Calculated properties

NH3-assisted hydrolysis of the Si–O bond in the SiO2 cluster model SiF3-OSi(OH)3 in aqueous solution, 3 extra explicit H2O, [etchant] = 1 M, associative pathway / ωB97M-V/C-PCM//B3LYP-D4 (remark: this method missed its lab check; the change with temperature is unreliable) / log10 of the pseudo-first-order Eyring rate constant per bond in s⁻¹ at 80 °C and 1 mol/L etchant 1.9
HF2⁻-mediated In–O bond scission in the In2O3 model cluster InF2(H2O)-OIn(OH)2(H2O) in water, 1 M etchant, 3 more waters treated explicitly, bond from the metal to the incoming group forms first / r2SCAN-D4/SMD//B3LYP-D4 (remark: this method missed its lab check; the change with temperature is unreliable; the metal has fewer neighbors than in many solids, so may react far more easily than its film; the metal may hold too few waters; ωB97M-V's barriers on metals are below measured ones; forms with a further bridge, which can be much lower, were left out) / log10 of the pseudo-first-order Eyring rate constant per bond in s⁻¹ at 80 °C and 1 mol/L etchant 5.9